DFT results

[HSE06] monoclinic ZrO2, interstitial hydrogen (H_i), charge 0, spin 1/2, about C1 symmetry, nucleus: Zr with 7 O at 2.05 to 2.29 Å, 3.32 Å from the atom with the most spin (remark: hardly checked against measurements for such a metal; this charge is never the stable one; the orbital term is left out, and may be large; the isotropic part lacks core polarization): anisotropic component (A∥ − A_iso)/2 of the ⁹¹Zr hyperfine tensor = -1.58 MHz
[PBEsol on HSE06 geometries] monoclinic HfZrO4 (Pc, #7), hafnium–oxygen divacancy (V_Hf–V_O), polar orthorhombic phase, Hf and Zr in alternate (001) planes, charge -1, spin 1/2, on the O site with 2 Hf and 1 Zr at a mean 2.11 Å, about C1 symmetry, nucleus: Zr with 7 O at 2.10 to 2.25 Å, 2.1 Å from the atom with the most spin (remark: this charge is never the stable one; the isotropic part lacks core polarization): anisotropic component (A∥ − A_iso)/2 of the ⁹¹Zr hyperfine tensor = -0.83 MHz